DFT results

| crystal | functional | nearest-neighbour distance to Co at the foot of the step [angstrom] | Bader atomic charge at the step foot [e] | unsigned Hirshfeld atomic spin moment at the foot of the step [μB] |
|---|---|---|---|---|
| one Cu adatom at the triangular-microfaceted B step of the Co(0001) surface | RPBE | 2.45 | -0.04 | 0.07 |